Calculated properties

[r2SCAN] amorphous In-Ga-Zn-O (In:Ga:Zn = 2:1:2), Ga atom (bonded to 4 O; 2.64 Å from the defect) at interstitial H (charge -1; as a hydroxyl; nearest metals Ga at 2.3 Å, Ga at 2.5 Å, Ga at 2.6 Å, Zn at 2.6 Å and In at 2.6 Å) (remark: such values missed their lab check; a learned potential made the glass; metals trap two of the electrons, and in HSE06 such forms are almost never as stable as charge +1; includes a lasting rearrangement of the glass): ⁷¹Ga quadrupole coupling constant (C_Q) = 19.1 MHz, asymmetry η_Q of the quadrupole coupling tensor = 0.79
[LAK on r²SCAN geometries] amorphous Ga-Zn mixed oxide with a molar Ga-to-Zn ratio of 1:1, Ga atom (bonded to 4 O at 1.81 to 1.92 Å) (the 4th highest in coupling of 6 such), defect-free, melt-quenched sample 3 (remark: such values missed their lab check; a learned potential made the glass): ⁷¹Ga quadrupole coupling constant (C_Q) = -16.5 MHz
[LAK on r²SCAN geometries] amorphous Ga-Zn mixed oxide with a molar Ga-to-Zn ratio of 5:1, Ga atom (bonded to 4 O; 3.70 Å from the defect) at an O vacancy holding one H (charge +1; as H on metal; the missing O was bonded to 3 Ga; nearest metals Ga at 1.8 Å, Ga at 2.3 Å, Ga at 3.1 Å, Zn at 3.1 Å and Ga at 3.5 Å) (remark: such values missed their lab check; a learned potential made the glass): ⁷¹Ga quadrupole coupling constant (C_Q) = -18.4 MHz
[r2SCAN] amorphous In-Ga oxide (In:Ga = 1:2), Ga atom (with a share of the trapped electrons; neighbours O at 1.90, 1.94 and 2.16 Å; nearest metal Ga at 2.62 Å; 3.17 Å from the defect) at interstitial H (charge -1; as a hydroxyl; nearest metals Ga at 2.5 Å, In at 2.6 Å, Ga at 2.8 Å, In at 2.9 Å and Ga at 2.9 Å) (remark: such values missed their lab check; a learned potential made the glass; metals trap two of the electrons, and in HSE06 such forms are almost never as stable as charge +1; includes a lasting rearrangement of the glass): ⁷¹Ga quadrupole coupling constant (C_Q) = -36.1 MHz, asymmetry η_Q of the quadrupole coupling tensor = 0.76
[LAK on r²SCAN geometries] amorphous In-Ga-Zn-O (In:Ga:Zn = 1:4:1), Ga atom (with a share of the trapped electrons; neighbours O at 1.85, 1.91 and 2.02 Å; nearest metal In at 2.67 Å; 1.52 Å from the defect) at an O vacancy (charge 0; the missing O was bonded to 1 In, 1 Ga and 1 Zn; nearest metals Ga at 1.5 Å, In at 1.6 Å, Zn at 2.2 Å, Ga at 3.3 Å and Ga at 3.6 Å) (remark: such values missed their lab check; a learned potential made the glass): ⁷¹Ga quadrupole coupling constant (C_Q) = 28.8 MHz, asymmetry η_Q of the quadrupole coupling tensor = 0.83
[LAK on r²SCAN geometries] amorphous Ga-Zn mixed oxide with a molar Ga-to-Zn ratio of 2:1, Ga atom (bonded to 4 O; 3.73 Å from the defect) (the lower in coupling of 2 such) at an O vacancy holding one H (charge -1; as H on metal; the missing O was bonded to 3 Ga; nearest metals Ga at 1.6 Å, Ga at 1.7 Å, Ga at 2.2 Å, Zn at 3.3 Å and Ga at 3.5 Å) (remark: such values missed their lab check; a learned potential made the glass; metals trap two of the electrons): ⁷¹Ga quadrupole coupling constant (C_Q) = -12.7 MHz
[r²SCAN with semicore states] amorphous In-Ga-Zn-O (In:Ga:Zn = 3:2:1), Ga atom (bonded to 5 O at 1.87 to 2.07 Å), defect-free, melt-quenched sample 3 (remark: such values missed their lab check; a learned potential made the glass): ⁷¹Ga quadrupole coupling constant (C_Q) = 21.1 MHz
[r²SCAN with semicore states] amorphous In-Ga mixed oxide with a molar In-to-Ga ratio of 1:5, Ga atom (bonded to 4 O at 1.82 to 1.86 Å), defect-free, melt-quenched sample 3 (remark: such values missed their lab check; a learned potential made the glass): ⁷¹Ga quadrupole coupling constant (C_Q) = -16.2 MHz
[r2SCAN] amorphous In-Ga-Zn oxide (In:Ga:Zn = 3:1:1), Ga atom (bonded to 5 O; 3.75 Å from the defect) at interstitial H (charge -1; as H on metal; nearest metals Zn at 1.6 Å, Ga at 1.8 Å, In at 3.1 Å, In at 3.3 Å and In at 3.3 Å) (remark: such values missed their lab check; a learned potential made the glass; usually not the lowest form at this charge): ⁷¹Ga quadrupole coupling constant (C_Q) = -20.2 MHz, asymmetry η_Q of the quadrupole coupling tensor = 0.24
[LAK on r²SCAN geometries] amorphous Ga2O3, Ga atom (bonded to 4 O at 1.83 to 1.96 Å), defect-free, melt-quenched sample 5 (remark: such values missed their lab check; a learned potential made the glass): ⁷¹Ga quadrupole coupling constant (C_Q) = 23.0 MHz
[HSE06 on r²SCAN geometries] amorphous In-Ga-Zn-O (In:Ga:Zn = 2:3:1), Ga atom (bonded to 4 O and 1 H; to 4 O without the defect; 1.75 Å from the defect) at an O vacancy holding one H (charge +1; as H on metal; the missing O was bonded to 2 Ga and 1 Zn; nearest metals Ga at 1.7 Å, Zn at 2.2 Å, Ga at 2.2 Å, Zn at 2.8 Å and Ga at 3.2 Å) (remark: such values missed their lab check; a learned potential made the glass; includes a lasting rearrangement of the glass): ⁷¹Ga quadrupole coupling constant (C_Q) = -18.6 MHz
[LAK on r²SCAN geometries] amorphous In-Ga-Zn-O (In:Ga:Zn = 1:2:1), Ga atom (bonded to 4 O; 2.58 Å from the defect) at interstitial H (charge -1; as a hydroxyl; nearest metals Zn at 2.5 Å, Zn at 2.5 Å, Ga at 2.6 Å, Ga at 2.6 Å and Ga at 2.9 Å) (remark: such values missed their lab check; a learned potential made the glass; metals trap two of the electrons, and in HSE06 such forms are almost never as stable as charge +1; includes a lasting rearrangement of the glass): ⁷¹Ga quadrupole coupling constant (C_Q) = 29.2 MHz
[LAK on r²SCAN geometries] amorphous In-Ga mixed oxide with a molar In-to-Ga ratio of 2:1, Ga atom (neighbours O at 1.85, 1.89 and 1.94 Å; H at 1.58 Å; nearest metal In at 3.22 Å; 1.58 Å from the defect) at an O vacancy holding one H (charge +1; as H on metal; the missing O was bonded to 1 In and 2 Ga; nearest metals Ga at 1.9 Å, Ga at 2.5 Å, In at 2.6 Å, In at 2.9 Å and Ga at 3.6 Å) (remark: such values missed their lab check; a learned potential made the glass): ⁷¹Ga quadrupole coupling constant (C_Q) = -24.6 MHz, asymmetry η_Q of the quadrupole coupling tensor = 0.85
[LAK on r²SCAN geometries] amorphous In-Ga-Zn-O (In:Ga:Zn = 1:3:6), Ga atom (with a share of the trapped electrons; neighbours O at 1.90, 1.92 and 1.96 Å; nearest metal Zn at 2.43 Å; 3.41 Å from the defect) at interstitial H (charge -1; as a hydroxyl; nearest metals Ga at 2.5 Å, Zn at 2.5 Å, In at 3.0 Å, In at 3.0 Å and Ga at 3.0 Å) (remark: such values missed their lab check; a learned potential made the glass; it may ionize in a larger cell; metals trap two of the electrons, and in HSE06 such forms are almost never as stable as charge +1; the sign means little, as η is near 1): ⁷¹Ga quadrupole coupling constant (C_Q) = 18.3 MHz, asymmetry η_Q of the quadrupole coupling tensor = 0.99
[LAK on r²SCAN geometries] amorphous InGaZnO4, Ga atom (bonded to 4 O; 3.74 Å from the defect) at an O vacancy with one H 2.7 Å away (charge -1; as H on metal; the missing O was bonded to 1 In and 3 Zn; the metals nearest to the vacant site are In at 1.4 Å, Zn at 2.2 Å, Zn at 2.4 Å, Zn at 3.0 Å and In at 3.2 Å) (remark: such values missed their lab check; a learned potential made the glass; metals trap two of the electrons, and in HSE06 such forms are almost never as stable as charge +1; includes a lasting rearrangement of the glass): ⁷¹Ga quadrupole coupling constant (C_Q) = -21.5 MHz
[LAK on r²SCAN geometries] amorphous In-Ga-Zn oxide (In:Ga:Zn = 5:1:3), Ga atom (bonded to 4 O; 3.88 Å from the defect) at an O vacancy (charge 0; the missing O was bonded to 2 In, 1 Ga and 1 Zn; nearest metals In at 1.7 Å, In at 1.9 Å, Zn at 2.6 Å, Ga at 3.2 Å and Ga at 3.3 Å) (remark: such values missed their lab check; a learned potential made the glass): ⁷¹Ga quadrupole coupling constant (C_Q) = -11.1 MHz